{"compound": "La3Cu3Au", "space_group": "Imm2, No. 44", "method": "r2SCAN", "bulk modulus B [GPa]": 56}
{"compound": "Ba3Pt8Zn", "space_group": "R3m", "method": "r2SCAN", "volume [Å^3/atom]": 20.3}
{"compound": "SrCaGaSi", "space_group": "Amm2, No. 38", "method": "r2SCAN", "average Bader charge of Sr [e]": 1.32, "average Bader charge of Ca [e]": 1.35, "average Bader charge of Ga [e]": -1.13, "average Bader charge of Si [e]": -1.54}
{"compound": "Ni8Ge2P", "space_group": "Immm, No. 71", "method": "r2SCAN", "nickel 3d density of states at the Fermi energy per eV per nickel atom": 0.57, "germanium 4s density of states at the Fermi energy per eV per germanium atom": 0.028, "germanium 4p density of states at the Fermi energy per eV per germanium atom": 0.28, "phosphorus 3p density of states at the Fermi energy per eV per phosphorus atom": 0.26}
{"compound": "BaAuTe2", "space_group": "I-42d", "method": "r2SCAN+rVV10", "volume-normalized absorption cross section of a small nanosphere in water (400–700 nm) [μm²/μm³]": 9.3, "volume-normalized absorption cross section of a small nanosphere in water (700–1350 nm) [μm²/μm³]": 3.7}
{"compound": "C12H8S4", "space_group": "P-1", "method": "r2SCAN+rVV10", "electron effective mass m* [m_e]": 1.30}
{"compound": "CaMgRh2Ge2", "space_group": "P4mm, No. 99", "method": "r2SCAN", "closest Rh–Ge contact distance [Å]": 2.48, "closest Mg–Rh contact distance [Å]": 2.86, "closest Ca–Ge contact distance [Å]": 2.97}
{"compound": "V6Au", "space_group": "R-3, No. 148", "method": "r2SCAN", "wavelength at the reflectance minimum [nm]": 440, "reflectivity at the dip [%]": 55}